Simulation summary

HfO₂ in Pca2₁, C(O)-Si(Hf) complex, charge -1, spin 1/2, on the O site with 4 Hf at a mean 2.18 Å, about C1 symmetry, nucleus: O with 4 Hf at 2.11 to 2.29 Å, 2.75 Å from the atom with the most spin by r²SCAN on HSE06 geometries (remark: this charge is never the stable one; the electron may be partly the host's own; in a test radical the isotropic part was over 25% off the all-electron value) -> ¹⁷O isotropic hyperfine coupling constant -15.0 MHz, ¹⁷O anisotropic HFCC A_aniso (A∥ = A_iso + 2A_aniso) -4.88 MHz
ordered Hf₀.₅Zr₀.₅O₂ in Pc, Sr(Hf)-V(O) complex, polar orthorhombic phase, Hf and Zr in alternate (001) planes, charge +1, spin 1/2, on the O site with 2 Hf and 1 Zr at a mean 2.11 Å, about C1 symmetry, nucleus: O with 1 Hf at 2.11 Å, 2 Zr at 2.17 to 2.18 Å and 1 Sr at 2.72 Å, 2.67 Å from the atom with the most spin by DD-PBE0 on HSE06 geometries (remark: this charge is never the stable one) -> ¹⁷O isotropic hyperfine coupling constant -5.09 MHz, ¹⁷O anisotropic HFCC A_aniso (A∥ = A_iso + 2A_aniso) -3.38 MHz, N↑ − N↓ in the atom's Voronoi cell 0.018 electrons
monoclinic ZrO₂, F(O)-Ti(Zr) complex, charge -1, spin 1, on the O site with 3 Zr at a mean 2.09 Å, about C1 symmetry, nucleus: O with 3 Zr at 2.12 to 2.20 Å and 1 Ti at 2.29 Å, 2.29 Å from the atom with the most spin by PBEsol on HSE06 geometries -> ¹⁷O isotropic hyperfine coupling constant 2.12 MHz, ¹⁷O anisotropic HFCC A_aniso (A∥ = A_iso + 2A_aniso) 0.60 MHz, N↑ − N↓ in the atom's Voronoi cell 0.024 electrons
alpha-Al₂O₃, Ni(Al), charge 0, spin 1/2, about C1 symmetry, nucleus: O with 3 Al at 1.88 to 2.00 Å and 1 Ni at 1.89 Å, 1.89 Å from the atom with the most spin by r²SCAN on HSE06 geometries (remark: in a test radical the isotropic part was over 25% off the all-electron value) -> ¹⁷O isotropic hyperfine coupling constant 1.75 MHz, ¹⁷O anisotropic HFCC A_aniso (A∥ = A_iso + 2A_aniso) 5.25 MHz
hexagonal La₂O₃ in P-3m1, Y(La)-Hᵢ complex, charge 0, spin 1/2, about Cs symmetry, nucleus: O with 4 La at 2.36 to 2.44 Å and 1 H at 2.45 Å, 2.45 Å from the atom with the most spin, mean of 2 alike by DD-PBE0 on HSE06 geometries (remark: this charge is never the stable one) -> ¹⁷O isotropic hyperfine coupling constant -11.6 MHz, ¹⁷O anisotropic HFCC A_aniso (A∥ = A_iso + 2A_aniso) -10.4 MHz, e²qQ/h for ¹⁷O -0.48 MHz, N↑ − N↓ in the atom's Voronoi cell 0.058 electrons
α-quartz GeO₂ in P3₁21, Y(Ge)-V(O) complex, charge 0, spin 1/2, about C1 symmetry, nucleus: O with 2 Ge at 1.72 to 1.76 Å, 5.28 Å from the atom with the most spin by HSE06 (remark: this charge is never the stable one) -> ¹⁷O isotropic hyperfine coupling constant -2.56 MHz, ¹⁷O anisotropic HFCC A_aniso (A∥ = A_iso + 2A_aniso) -0.94 MHz, e²qQ/h for ¹⁷O -7.82 MHz, quadrupolar asymmetry parameter η_Q 0.50, N↑ − N↓ in the atom's Voronoi cell 0.005 electrons, net p-electron spin within the atom's projector augmented-wave sphere 0.004 electrons
monoclinic Ga₂O₃, Hf(Ga)-Li(Ga) complex, charge +1, spin 1, on the Ga site with 4 O at a mean 1.84 Å and the Ga site with 6 O at a mean 2.00 Å, about C1 symmetry, nucleus: O with 2 Ga at 1.89 to 2.01 Å and 1 Li at 1.93 Å, 2.99 Å from the atom with the most spin by PBEsol on HSE06 geometries -> ¹⁷O isotropic hyperfine coupling constant -15.4 MHz, ¹⁷O anisotropic HFCC A_aniso (A∥ = A_iso + 2A_aniso) -47.7 MHz, e²qQ/h for ¹⁷O -7.95 MHz, N↑ − N↓ in the atom's Voronoi cell 0.639 electrons
wurtzite ZnO in P63mc, Rh on Zn's site, charge +1, spin 1, about C3v symmetry, nucleus: O with 3 Zn at 2.01 Å and 1 Rh at 2.07 Å, 2.07 Å from the atom with the most spin by r²SCAN on HSE06 geometries (remark: in a test radical the isotropic part was over 25% off the all-electron value) -> ¹⁷O isotropic hyperfine coupling constant -1.06 MHz, ¹⁷O anisotropic HFCC A_aniso (A∥ = A_iso + 2A_aniso) 1.70 MHz
α-quartz SiO2 in P3221, interstitial K, charge 0, spin 1/2, about C1 symmetry, nucleus: O with 2 Si at 1.60 to 1.62 Å, 3.32 Å from the atom with the most spin by DD-PBE0 on HSE06 geometries (remark: this charge is never the stable one) -> ¹⁷O isotropic hyperfine coupling constant -6.40 MHz, ¹⁷O anisotropic HFCC A_aniso (A∥ = A_iso + 2A_aniso) -0.79 MHz, e²qQ/h for ¹⁷O -5.52 MHz, N↑ − N↓ in the atom's Voronoi cell 0.013 electrons
anatase (TiO₂), Mn(Ti), charge 0, spin 3/2, about D2d symmetry, nucleus: O with 1 Mn at 1.90 Å and 2 Ti at 1.93 to 1.99 Å, 1.9 Å from the atom with the most spin, mean of 4 alike by HSE06 -> ¹⁷O isotropic hyperfine coupling constant 0.82 MHz, ¹⁷O anisotropic HFCC A_aniso (A∥ = A_iso + 2A_aniso) 2.76 MHz, e²qQ/h for ¹⁷O -3.95 MHz, quadrupolar asymmetry parameter η_Q 0.33, N↑ − N↓ in the atom's Voronoi cell 0.008 electrons, local s-channel spin population (PAW-sphere projection) -0.001 electrons
antiferrodistortive SrTiO₃, Ag(Ti), charge 0, spin 1/2, about C1 symmetry, nucleus: O with 1 Ti at 1.96 Å, 1 Ag at 1.99 Å and 3 Sr at 2.62 to 2.82 Å, 1.99 Å from the atom with the most spin by PBEsol on HSE06 geometries (remark: this charge is never the stable one; some of the distortion may be the host's own) -> ¹⁷O isotropic hyperfine coupling constant -13.6 MHz, ¹⁷O anisotropic HFCC A_aniso (A∥ = A_iso + 2A_aniso) -5.86 MHz, e²qQ/h for ¹⁷O -7.10 MHz, N↑ − N↓ in the atom's Voronoi cell 0.034 electrons
HfSiO4 in I41/amd, Si on Hf's site next to a vacancy of O, charge +1, spin 1/2, about Cs symmetry, nucleus: O with 1 Si at 1.63 Å and 2 Hf at 2.09 to 2.31 Å, 3.27 Å from the atom with the most spin, mean of 2 alike by PBEsol on HSE06 geometries (remark: this charge is never the stable one) -> ¹⁷O isotropic hyperfine coupling constant -3.35 MHz, ¹⁷O anisotropic HFCC A_aniso (A∥ = A_iso + 2A_aniso) -1.60 MHz, N↑ − N↓ in the atom's Voronoi cell 0.020 electrons